Compound  Case  Theory  Result
(110) face of tungsten with 0.5 monolayer of atomic oxygen in a (2×1) superstructure on threefold-coordinated hollow sites  reaction NH3 → NH2* + H* (dissociative adsorption), surface cell area 1.13 nm²  r2SCAN+rVV10  transition-state interatomic distance of the H–N bond broken in the reaction 1.35 Å; lower limit of the transition-state imaginary frequency 1393 cm-1
clean AlN(10-10)  reaction N2H4 → NHNH2* + H* (dissociative adsorption), surface cell area 0.93 nm²  r2SCAN+rVV10  transition-state interatomic distance of the H–N bond made in the reaction 1.43 Å; transition-state interatomic distance of the N–Al bond made in the reaction 2.01 Å; transition-state interatomic distance of the H–N bond broken in the reaction 1.24 Å; lower limit of the transition-state imaginary frequency 966 cm-1